DFT results

r2SCAN+rVV10 run on Li2SrSnTe4 (I-42m) finished: net magnetic moment μ = 0.00 Bohr magnetons per atom
r²SCAN run on CaPt2B (P6222) finished: net magnetic moment μ = 0.00 Bohr magnetons per atom
HSEsol run on stannite-type Cu2MgSnS4 finished: net magnetic moment μ = 0.00 Bohr magnetons per atom
r²SCAN run on LiCaP (P-6m2) finished: net magnetic moment μ = 0.00 Bohr magnetons per atom
r2SCAN+U run on TiV2O6 (Cm) finished: net magnetic moment μ = 0.00 Bohr magnetons per atom
r²SCAN run on CoAuSe4 (P2/m) finished: net magnetic moment μ = 0.00 Bohr magnetons per atom
r²SCAN run on KGe (P-43n) finished: net magnetic moment μ = 0.00 Bohr magnetons per atom
GGA-PBEsol run on Nb6Fe7 (R-3m) (remark: the magnetic order is undecided) finished: net magnetic moment μ = 0.00 Bohr magnetons per atom
r²SCAN run on SrCaSn (Pnma) finished: net magnetic moment μ = 0.00 Bohr magnetons per atom
r²SCAN run on LuRh3B2 (P6/mmm) finished: net magnetic moment μ = 0.00 Bohr magnetons per atom
r²SCAN run on CaLaNiFeO6 (Pc) finished: net magnetic moment μ = 0.50 Bohr magnetons per atom
r2SCAN+U run on ZnMnF5 (C2/c) finished: net magnetic moment μ = 0.00 Bohr magnetons per atom
r²SCAN run on TaVO4 (I41md) finished: net magnetic moment μ = 0.33 Bohr magnetons per atom
r2SCAN+U run on Bi5V2O12 (C2) finished: net magnetic moment μ = 0.00 Bohr magnetons per atom
r²SCAN run on ThRuSi2 (P21/m) finished: net magnetic moment μ = 0.00 Bohr magnetons per atom
r²SCAN run on orthorhombic CsClO4 finished: net magnetic moment μ = 0.00 Bohr magnetons per atom
r²SCAN run on Sc2Cr2TiO8 (C2/m) finished: net magnetic moment μ = 0.00 Bohr magnetons per atom
r2SCAN+U run on wolframite NiWO4 finished: net magnetic moment μ = 0.00 Bohr magnetons per atom
r²SCAN run on SrB4O6F2 (P-1) finished: net magnetic moment μ = 0.00 Bohr magnetons per atom
r²SCAN run on BaRh2Cu (R3m) (remark: the magnetic order is undecided) finished: net magnetic moment μ = 0.00 Bohr magnetons per atom
r²SCAN run on SrRh12B6 (R-3m) finished: net magnetic moment μ = 0.00 Bohr magnetons per atom
r²SCAN run on Ba5La3S8 (R-3m) finished: net magnetic moment μ = 0.00 Bohr magnetons per atom
r²SCAN run on NaLi8NSe3 (Pm-3m) finished: net magnetic moment μ = 0.00 Bohr magnetons per atom
r²SCAN run on Li2BiS3 (P-1) finished: net magnetic moment μ = 0.00 Bohr magnetons per atom